DFT (PBEsol) gives TaV₂ [#65] (uniaxial [100] strain of -0.8%) a density of states within about 0.2 eV of the Fermi level of 1.579 states/eV per atom, an energy relative to the unstrained cell of 0.292 meV/atom and a uniaxial stress, positive in tension of -1.071 GPa.

HSE06+D3 gives carbon dioxide-III (pressure: 1 GPa) (remark: doubtful: two programs disagree under rVV10) a lattice constant b of 4.797 Å and a change in volume of -9.454 %.

SevenNet-l3i5 (machine-learned potential) gives InSbSeZn [#160] a shear modulus (Hill average) of 14.94 GPa, a Young's modulus (Hill average) of 40.00 GPa, an elastic constant C11 of 58.97 GPa, an elastic constant C12 of 30.10 GPa, an elastic constant C13 of 30.10 GPa and an elastic constant C33 of 74.97 GPa.

TPSS gives Pd6PbSb [P4/mmm] a theoretical band gap of 0.00 eV.

PET-OMat-S (machine-learned potential) predicts that Sc4PtAu2Ga [R-3m] (on the lattice of Sc4PtCu2Ga) has a bulk modulus of 141 GPa.

DFT (r2SCAN) gives Al₃NiPtRh [#99] (uniaxial [110] strain of +1.2%) a volume of 13.2 Å³/atom.

SevenNet-l3i5 (machine-learned potential) predicts that Ag₃Br₇Hf [#8] has a volume of 36.7 Å³/atom.

DFT (PBEsol) predicts that CrTi2NbN4 [I-4m2] has a formation energy of -1.42 eV/atom.